Simulation summary

AgInMg2Te4 [No. 121], Zn on the In site (ZnIn)
functional: a hydrogen-like model (on r2SCAN+rVV10's band mass)
remark: a hydrogen-like estimate
acceptor level above the VBM: 0.15 eV
depth of the defect's deepest level from the nearer band edge: 0.15 eV